Computed values

With ωB97X-D3(BJ), we obtain for the reactant complex of the gas-phase reaction Al(CH3CH(CH3)O)(CH3)2 + cyclo[OSiH2OSiH2OSiH2OSiH2] → Al(OSiH2OSiH2OSiH2OSiH2CH3)(CH3CH(CH3)O)(CH3) (singlet; second reactant: a molecular model of a siloxane ring of four Si; surface modeled: silica) a r_Al–C (bond cleaved in the reaction) of 1.95 Å, a Mayer bond order (MBO) of the Al–C bond cleaved during the reaction of 1.15, a r_Si–O (bond cleaved in the reaction) of 1.67 Å, a Mayer bond order (MBO) of the Si–O bond cleaved during the reaction of 0.98, an Al-O internuclear distance for the bond formed in going from reactants to products of 1.89 Å and a MBO(Al–O) for the bond formed during the reaction of 0.55.
Calculations on the reaction O-[C4H12NSi]* + Hf(NMe2)4 → O-Hf(NMe2)3* + [C4H12NSi]NMe2 (Hf(NMe2)4 = tetrakis(dimethylamido)hafnium) at a full inhibitor layer of bis(dimethylamino)dimethylsilane (bound by SiMe2(NMe2)2 + H* → SiC4H12N* + C2H7N; 0.7 per nm²) on methylated amorphous SiO2 with 2.8 Si-CH3/nm² and 1.4 OH/nm² (model of SiOCH) (1.45 nm² cell, gas at 10 Pa) with transition-state theory on optB88-vdW//r2SCAN+rVV10 (remark: not checked against measurements; one patch of a glass that a learned potential made; the slab may have a lower form; with estimated vibrations) yield a log10 of the surface reaction rate constant relative to the adsorbed state, k in s⁻¹, T = 250 °C of -11.7.
With PBE0-D3(BJ)//ωB97X-D3(BJ), we obtain for the gas-phase dissociative ionization e⁻ + HfCl2(OMe) → HfCl2⁺ + OCH3 + 2 e⁻ (remark: not checked against measurements) a thermochemical threshold at 0 K of 12.58 eV.
With r2SCAN+rVV10, we obtain for the reaction O-H* + Mo(MeCp)(CO)2(NO) → O-Mo(CO)2(NO)* + MeCpH (Mo(MeCp)(CO)2(NO) = dicarbonyl(methylcyclopentadienyl)(nitrosyl)molybdenum) on hydroxylated m-ZrO2(-111) with 4.5 bridging OH/nm² (1.33 nm² cell) (remark: not checked against measurements) a reaction energy with the products still adsorbed, referenced to the separated reactants of -0.21 eV, a reaction energy including product desorption, relative to the separated reactants of 0.27 eV and a by-product desorption energy of 0.47 eV.
Calculations on the loss of O⁻ from WOS2 on gas-phase electron attachment to leave neutral WS2 with B2GP-PLYP-D3(BJ)//ωB97X-D3(BJ) (remark: not checked against measurements; a ground state's spin is unsure) yield a thermochemical threshold at 0 K of 5.41 eV.
Calculations on the surface reaction C6H6(ads) → cyclo[CCHCHCHCHCH](ads) + H(ads) on W(110) with harmonic transition-state theory on r2SCAN+rVV10//rev-vdW-DF2 (remark: the same calculation in rev-vdW-DF2 missed its lab check on barriers) yield a log₁₀ of the forward rate constant kf (s⁻¹) at 200 °C of 5.1, a log₁₀ of the forward rate constant kf (s⁻¹) at 300 °C of 6.5, a log₁₀ of the forward rate constant kf (s⁻¹) at 400 °C of 7.6, a log₁₀(k_−1/s⁻¹), reverse step, per site with θ = 1 for each reacting adsorbate, T = 300 °C of 4.8 and a log10 of the reaction probability per incident gas molecule at 300 °C of 0.0.
With DFT-PBEsol, we obtain for Cu diffusion along the Σ7 (321)[-111] symmetric tilt grain boundary in fcc Al (remark: the same calculation in r2SCAN missed its lab check) a diffusion activation energy along [-111], including any defect formation of 0.96 eV, a diffusion activation energy along [1-45], including any defect formation of 0.96 eV, an activation energy difference relative to bulk diffusion, along the easiest direction of -0.38 eV and a difference between grain-boundary and bulk activation energies plus segregation energy (lowest-barrier direction) of -0.80 eV.
With r2SCAN + Landauer transport, we obtain for the Σ15 (5-12)[11-2] symmetric tilt grain boundary in fcc Rh (remark: this method missed its lab check) a RA product of 0.333 fΩ m², a mean reflection coefficient for electrons of 44.1 % and a G/A (Landauer) of 1.323 ×10¹⁵ S/m².
Calculations on an adatom of Bi on free-standing monolayer 2H-MoTe2 with hybrid DFT (HSE06) (remark: lacks dispersion, which matters here; not checked against measurements) yield a binding energy of the free neutral atom to the sheet (positive if bound) of 0.11 eV.
With r2SCAN+rVV10, we obtain for co-substituted Mg_Al–O_N pair at the 180° (21-30) DW in wurtzite-phase AlN (an IDB* with a kink every 2½ cells, whose step moves those kinks, charge 0, defect at (0.333, 0.667, 0) and (-0.333, 0.333, 0) of the non-polar parent's cell, one defect per 82 Å² of wall) a shortest bond length of Mg at its most favorable position at the domain wall of 1.98 Å, a Bader atomic charge of Mg in the minimum-energy configuration at the domain wall of 1.70 e, a shortest bond length of O at its most favorable position at the domain wall of 1.84 Å, a Bader atomic charge of O in the minimum-energy configuration at the domain wall of -1.79 e, a minimum bond length at Mg in the domain where the defect is lowest in energy of 1.99 Å and an AIM charge of Mg (Bader partitioning) in the domain of lowest energy of 1.70 e.
Calculations on gaseous ScOCl (name: chlorooxoscandium) with binary-encounter-Bethe (BEB) theory on Hartree-Fock orbitals with an ωB97M-V threshold (remark: not checked against measurements; Hartree-Fock's electronic state may differ from DFT's) yield a 100 eV total electron ionisation (EI) cross-section of 8.37 Å², a 200 eV total electron ionisation (EI) cross-section of 6.75 Å², a 500 eV total electron ionisation (EI) cross-section of 4.03 Å² and a 1000 eV total electron ionisation (EI) cross-section of 2.46 Å².
Calculations on a nitrogen-site vacancy in wurtzite AlN (P63mc, no. 186) (charge -2, spin 1/2, about Cs symmetry, nucleus: N with 4 Al at 1.86 to 1.95 Å, 3.51 Å from the atom with the most spin, mean of 2 alike) with PBEsol on HSE06 geometries yield a ¹⁴N Fermi contact hyperfine constant of 26.0 MHz, a nitrogen-14 anisotropic hyperfine parameter (A∥ − a)/2 of 2.26 MHz, a ¹⁴N nuclear quadrupole coupling constant of -0.22 MHz and a spin-up minus spin-down electron count in the atom's Voronoi cell of 0.056 electrons.
Calculations on an O atom (of a hydroxyl; neighbours Ga at 1.90 Å (which has 4 O), Zn at 2.04 Å (4 O); H at 0.981 Å; 0.98 Å from the defect) at interstitial H (charge +1; as a hydroxyl; nearest metals Ga at 2.4 Å, Zn at 2.6 Å, In at 2.6 Å, Ga at 3.1 Å and Ga at 3.5 Å) in amorphous 1:1:4 indium-gallium-zinc oxide (1 eV broadening, energy scale calibrated to ZnO's measured peak) with r2SCAN with a full core hole (remark: such values missed their lab check; a learned potential made the glass) yield a leading-edge position of the O K-edge XAS at σ_abs = 0.25 Mb of 533.83 eV, an intensity-weighted mean energy of the O K-edge absorption (528–548 eV) of 539.29 eV and a photon energy hν of the single maximum in the O K-edge photoabsorption cross-section of 538.4 eV.
With DFT (r2SCAN), we obtain for an O atom (bonded to 2 In, 1 Ga and 1 Zn; 3.42 Å from the defect) at an O vacancy (charge +2; the missing O was bonded to 1 In and 2 Ga; nearest metals Ga at 2.2 Å, In at 2.3 Å, Ga at 2.4 Å, Ga at 3.4 Å and Zn at 3.5 Å) in amorphous 2:3:1 indium-gallium-zinc oxide (remark: not checked against measurements; a learned potential made the glass; without the cell's charged background, about 0.2 eV higher per unit of positive charge; with the core hole its sign may differ) an initial-state chemical shift of the O 1s binding energy from its mean in the defect-free film of 0.52 eV and an initial-state O 1s core-level binding energy shift relative to the same atom in the defect-free structure of -0.03 eV.
Calculations on Au_4 cluster adsorbed on Pt(111) (unreacted with the surface) with r2SCAN+rVV10 (remark: this method missed its lab check; a larger cell may hold a lower, longer shape; the program warned about an electronic state) yield an energy of the heaped or upright form less the flat-lying form of 0.44 eV.
With r2SCAN-D4/SMD//B3LYP-D4 with 12 explicit outer waters, we obtain for the aqueous equilibrium [VOF3(OH)(H2O)]⁻ ⇌ [VO2F3]²⁻ + H2O + H⁺ (remark: the same calculation in ωB97M-V/SMD missed its lab check; the method's mean absolute error on like measurements is 2.6 log units) a pKa (25 °C) of 0.2.
Calculations on wurtzite Al0.75Sc0.25N with 12.5% B on the cation sublattice (stress-free, one quasi-random Al30Sc12B6N48 cell) with hybrid DFT (HSE06) yield a basal-plane static dielectric constant at fixed strain of 10.34 and an ε∥(0) for E ∥ c at fixed strain of 13.82.
With transition-state theory on ωB97M-V//r2SCAN+rVV10, we obtain for the reaction [C2H2N3]* + Ru(tmm)(CO)3 → [C2H2N3]Ru(tmm)(CO)2* + CO (Ru(tmm)(CO)3 = tricarbonyl(trimethylenemethane)ruthenium) at a full inhibitor layer of 1,2,4-triazole (bound by triazole + NH2* → C2H2N3* + NH3; 3.4 per nm²), less one molecule per cell, on non-crystalline Si3N4 with 4.3 surface NH2 and 4.3 surface NH per square nanometer (1.16 nm² cell, gas at 10 Pa) (remark: not checked against measurements; from a constrained structure, not a true saddle; its edge-sharing tetrahedra may be unusually reactive; one patch of a glass that a learned potential made; the slab has a lower form; with estimated vibrations) an activation energy for reaction out of the adsorbed state from the Arrhenius equation at 250 °C of 1.05 eV, a log10 of the surface reaction rate constant relative to the adsorbed state, k in s⁻¹, T = 250 °C of 3.4, a log10 of the backward rate constant (s⁻¹) at 250 °C of 9.4 and a log10 of the reaction probability at 250 °C of -7.0.
With HSE06 ΔSCF on r2SCAN+rVV10 geometries, we obtain for a Zr atom (bonded to 4 O) of gaseous tetrakis(tert-butoxo)zirconium (Zr(OtBu)4) (isolated molecule) (remark: its lab check passed, but lacked some of these elements; its calibration, in a metal, may not carry over; less sure for a transition metal in a compound) a Zr 3d5/2 XPS binding energy on the vacuum scale with single-line experimental calibration of 186.50 eV.
With binary-encounter-Bethe (BEB) theory on Hartree-Fock orbitals with an ωB97M-V threshold, we obtain for gaseous ZrF3(NMe2) (name: (dimethylamido)trifluorozirconium) (remark: not checked against measurements; Hartree-Fock's electronic state may differ from DFT's) a 10 eV total electron ionisation (EI) cross-section of 0.125 Å², a 12 eV total electron ionisation (EI) cross-section of 0.416 Å², a 15 eV total electron ionisation (EI) cross-section of 0.922 Å², a 20 eV total electron ionisation (EI) cross-section of 2.88 Å², a 30 eV total electron ionisation (EI) cross-section of 7.02 Å² and a 50 eV total electron ionisation (EI) cross-section of 11.2 Å².
With r2SCAN with spin–orbit coupling + Boltzmann transport with a constant mean free path, we obtain for GaTaNi2 (Fm-3m, no. 225) (r2SCAN structure) (remark: not checked against measurements; the lattice has imaginary phonons at 295 K in one or more functionals) an orbital MR (B ⊥ I, Bλ = 100 T nm, three-axis average) of 0.54 %, an orbital MR (B ⊥ I, Bλ = 1000 T nm, three-axis average) of 34 %, a longitudinal orbital magnetoresistance Δρ/ρ at Bℓ = 100 T nm, averaged over three axes of 0.16 % and a longitudinal orbital magnetoresistance Δρ/ρ at Bℓ = 1000 T nm, averaged over three axes of 3.4 %.
Calculations on the gas-phase dissociation RuCpEt⁺ → RuEt + Cp⁺ with ωB97M-V//ωB97X-D3(BJ) (remark: not checked against measurements; a species has a lower, rearranged form) yield a reaction energy for dissociation at 0 K of 6.03 eV.
With hybrid DFT (HSE06), we obtain for a substitutional fluorine impurity (F_O) in an amorphous oxide of In and Ga in the atomic ratio 3:1 (at an O site originally bonded to Ga at 1.95 Å, In at 2.14 Å, In at 2.26 Å, In at 2.45 Å) (remark: a learned potential made the glass; not checked against measurements; one site in one model; includes a lasting rearrangement of the glass) a (+/−) charge transition level below the CBM of -1.67 eV.
Calculations on a two-atom system of uncharged P and Ca in free space (lowest electronic state found, head-on collision, by centre-of-mass energy) with scalar-relativistic r2SCAN (remark: not checked against measurements) yield a distance of closest approach r0 at E = 1000 eV of 0.4408 Å and a distance of closest approach r0 at E = 3000 eV of 0.2824 Å.